Calculated properties

Calculations on the perovskite polymorph of PbTiO3 (P1 phase, (110) film, biaxial strain of +2%, a ≤ b in pseudocubic notation) with GGA-PBEsol (remark: not checked against measurements; the cell is polar, so this may be a frozen ferroelectric's response) yield an ionic contribution to the polarization based on formal charges of 59.8 μC/cm2. With r2SCAN on r2SCAN+rVV10 geometries, we obtain for an F atom (bonded to C; one of 2 alike) of intact adsorbed CF2 on bare Cu(111) (coverage 1.14 per nm²) a F Bader charge (ground state) of -0.67 e, a Bader atomic charge q(F) in the core-hole final state, hole charge counted of 0.00 e and an adsorbate Bader electron gain in the core-hole state (overstates charge transfer) of 0.76. Calculations on the P_Ge–P_Ge center in germanium-I (overall spin moment 1 μB when the defect charge is +1, 0 μB when it is 0) with r²SCAN (remark: the pair isn't bound at some charges; such values missed their lab check) yield an emission FWHM at 0 K for electron capture in charge state +1 of 0.07 eV. Calculations on the Be_Ga–F_O center in monoclinic gallium oxide (charge +1, spin 1/2, on the Ga site with 4 O at a mean 1.84 Å and the O site with 3 Ga at a mean 1.91 Å, about C1 symmetry, nucleus: Ga with 4 O at 1.83 to 1.87 Å, 3.25 Å from the atom with the most spin) with DD-PBE0 on HSE06 geometries (remark: the isotropic part lacks core polarization) yield a Fermi contact term for ⁶⁹Ga of -23.7 MHz and an axial hyperfine coupling constant b of ⁶⁹Ga (with A∥ = a + 2b) of 0.52 MHz.